Computed values

gas-phase dissociative electron attachment e⁻ + MgCp(SMe) → MgCp⁻ + SMe by B2GP-PLYP-D3(BJ)//ωB97X-D3(BJ) (remark: not checked against measurements) -> thermochemical threshold energy at 0 K 2.30 eV
thermal atomic layer deposition of Mo3Si from MoF5 followed by SiH4 on the Si-terminated Mo3Si(110) surface, doses: 10 Pa for 2 s then 100 Pa for 10 s, with 5 s purges by a mean-field microkinetic model on r2SCAN+rVV10//rev-vdW-DF2 (worse than guessing on published processes) (remark: this model missed its lab check; growth from the precursor alone may be false; some by-products' volatility is assumed; saturation is unsure, as dense layers rebuild the surface; no growth of Mo3Si; that may be false, as this functional puts deposition too far uphill) -> net Mo growth per cycle (100 °C) 0.083 atoms/nm², net Si growth per cycle (100 °C) 0.17 atoms/nm²
amorphous In-Ga-Zn-O (In:Ga:Zn = 5:1:6), In atom (neighbours O at 2.04, 2.06, 2.06 and 2.06 Å; nearest metal Zn at 3.08 Å; 2.31 Å from the defect) at an O vacancy (charge +2; the missing O was bonded to 2 In and 2 Zn; nearest metals In at 2.2 Å, Zn at 2.2 Å, Zn at 2.2 Å, In at 2.3 Å and Zn at 3.6 Å) by r²SCAN (remark: such values missed their lab check, which had only other elements; a learned potential made the glass; includes a lasting rearrangement of the glass) -> quadrupole coupling C_Q of ¹¹⁵In 246 MHz, field-gradient asymmetry η 0.47
dissociative electron ionisation of an isolated Ti(SH)4 molecule into Ti(SH)3⁺, neutral SH and 2 outgoing electrons by r2SCAN-D4//ωB97X-D3(BJ) (remark: not checked against measurements) -> thermochemical threshold energy at 0 K 10.78 eV
W (110), bare, reaction SiH2(NEt2)2 → SiH(NEt2)2* + H* (SiH2(NEt2)2 = bis(diethylamino)silane) at a full inhibitor layer of butanethiol (bound by BuSH → C4H9* + S* + ½ H2; 2.7 per nm²), 1.48 nm² cell by r2SCAN+rVV10 (remark: not checked against measurements; the inhibitors move aside, over an unknown barrier) -> reaction energy (from the separated reactants to the adsorbed products) -1.00 eV
Ru2Al3 in I4/mmm, interstitial N, under 1 bar of N2, if no compound forms by PBEsol on rescaled r2SCAN geometries (remark: not checked against measurements) -> log10 of the solubility in N atoms per host atom (100 °C) -8.3, log10 of the solubility in N atoms per host atom (400 °C) -6.8, log10 of the solubility in N atoms per host atom (800 °C) -6.1
a free-standing (110) film of 8 cation layers cut from polar orthorhombic (Pca21) ZrO2, polar axis c, with 3 NH3 taken up on each face per 37 Å² cell by PBEsol on r2SCAN+rVV10 geometries (remark: not checked against measurements; some molecules are loosely bound and turn easily; sensitive to the arrangement of H) -> magnitude of the difference between its faces' vacuum levels 0.01 eV
Al in Fm-3m, cleavage through a sheet of Zr on Al sites in the (111) plane, 3.63 Zr per nm² or 1 per 4 primitive cells of the plane, neutral cell, cut between atomic planes 2.30 Å apart by r²SCAN -> rigid separation energy (at a rigid opening of 0.25 Å) 0.147 J/m², rigid separation energy (at a rigid opening of 0.45 Å) 0.401 J/m², rigid separation energy (at a rigid opening of 0.52 Å) 0.499 J/m², rigid separation energy (at a rigid opening of 0.65 Å) 0.681 J/m², rigid separation energy (at a rigid opening of 0.9 Å) 0.998 J/m², rigid separation energy (at a rigid opening of 1.4 Å) 1.470 J/m²
polar o-Hf0.5Zr0.5O2 with 6.25% of the cations replaced by La and 1.56% of the O sites left vacant as compensation, (001) film at -3% biaxial strain, one quasi-random Hf15Zr15La2O63 cell, single domain, axis 1 the long one and 3 along the polarization as counted from fluorite by GGA-PBEsol (remark: not checked against measurements; functionals disagree widely) -> piezoelectric constant d33,f of a clamped film (along its normal) -1.15 pm/V
Sb substituting for Si at the (113) twin boundary in C54 TiSi2, one solute atom per 0.72 nm², with a the shortest axis and c the longest by RPBE (remark: not checked against measurements) -> segregation energy from a substitutional site in bulk TiSi2 (negative if bound) (most stable site) -0.82 eV
monoclinic As2Se3 in P21/c, interstitial Ru by r2SCAN+rVV10 (remark: the spin is unsure; a lower state may be missing) -> unpaired electrons (charge +2) 0.0, unpaired electrons (charge +1) 1, unpaired electrons (charge 0) 0.0, unpaired electrons (charge -1) 1, unpaired electrons (charge -2) 0.0, local moment on the Ru atom (charge +1, in its PAW sphere) 0.55 μB
Be-doped wurtzite GaN with 6.25% cation substitution and compensating N vacancies on 2.08% of N sites, stress-free, one quasi-random Ga45Be3N47 cell, uniform polarization reversal through the layered hexagonal structure by r2SCAN+rVV10 -> volume per cation site (at the transition state) 21.84 Å³, c/a ratio (at the transition state) 1.421, calculated band gap (at the transition state) 0.9 eV